Al atom occupying an Ta site in amorphous Ta50C25N25, average over sites by RPBE on r2SCAN geometries (remark: not checked against measurements; a learned potential made the glass; only 1 site gave a value; sites were chosen for an easy hop of the host's atom) -> binding energy of the solute–V_Ta pair at neighbouring sites (positive = bound) 0.23 eV